First-principles data

rock-salt YS by BLYP -> unit cell dimension a 5.619 Å; vs measured: a = 5.466 Å (NaCl type)
defect chalcopyrite Ga$_2$HgSe$_4$ by vdW-DF-cx -> unit cell dimension a 5.733 Å, cell length c 10.829 Å; vs measured: a = 5.715, c = 10.78 Å (defect chalcopyrite, 298 K)
skutterudite Ru$_4$LaSb$_{12}$ by rev-vdW-DF2 -> unit cell dimension a 9.353 Å; vs measured: a = 9.27 Å (filled skutterudite)
Ag$_3$Ba$_4$Ge$_{20}$ [Pm$\bar{3}$n, #223] by r2SCAN -> unit cell dimension a 10.880 Å; vs measured: a = 10.847 Å (clathrate type I, 298 K)